First-principles data

adsorbate-free Mo (110) facet, surface Mo atom (bonded to 10 Mo, and to Cl of the adsorbate; level with the adsorbate-free surface's top heavy atom; one of 5 alike) beside reacted SiH2Cl2 (split into SiH2 (on Mo) and 2 × Cl (on Mo)), adsorption density 0.89 nm⁻² by r²SCAN on r²SCAN+rVV10 geometries (remark: other products may be lower) → initial-state Bader charge of Mo (no core hole) 0.13 e, Bader charge of Mo with the core hole (hole charge included) -0.30 e, range of initial-state Mo 3d5/2 core-level shifts among like atoms (max − min) 0.10 eV